At the DFT-r2SCAN level, Zr2AgAl (I4/mmm) shows a D(E) averaged from about 0.2 eV below to about 0.2 eV above E_F of 0.812 states/eV per atom, a mean carrier speed at the Fermi energy of 4.094 10⁵ m/s, a direction-averaged Drude plasma frequency of 4.615 eV, a ħω_p,ab of 4.957 eV, a c-axis Drude plasma frequency of 3.841 eV and a product of resistivity and electron mean free path, averaged over directions of 11.28 10⁻¹⁶ Ω m².

According to DFT-PBEsol, Zr2Ti2PbAs (I4mm) (on the lattice of Zr2Ti2PbSb) has a D(E) averaged from about 0.2 eV below to about 0.2 eV above E_F of 0.888 states/eV per atom.

At the DFT-HSE06 level, Pb3InO (Pm-3m) shows a D(E) averaged from about 0.2 eV below to about 0.2 eV above E_F of 0.311 states/eV per atom.

According to N12, TiMo7 (P4/mmm) (-3% biaxial strain in the (001) plane, other dimensions held) has a D(E) averaged from about 0.2 eV below to about 0.2 eV above E_F of 0.495 states/eV per atom, a strain energy of 58.21 meV per atom and a half-trace of the in-plane stress tensor (compression negative) of -20.99 GPa.